According to SevenNet-l3i5 (machine-learned potential), HoAgRb2F6 in No. 87 has an atomic volume of 19 Å³ per atom.